Formula	Case	Functional	Remark	C 1s core-electron binding energy (CEBE) from the adsorbate-free substrate's vacuum level on a scale anchored to one measured line [eV]
(101) surface of α-cristobalite SiO₂ with a single-silanol density of 4.9 nm⁻²	C atom (in C9H17HfN2O3; bonded to H, 2 C and Hf; one of 5 alike) of the adsorbed product of the step O-Hf(C5H5)(NMe2)2* + O3 → O-Hf(C5H5)(NMe2)(NMeCH2-OOOH)* (earlier: HfCp(NMe2)3 binds at O-H and loses NMe2 as HNMe2), areal coverage of 0.61 per square nanometer	r²SCAN ΔSCF on r²SCAN+rVV10 geometries	its lab check passed, but had no case like this; the product may have lower forms	290.24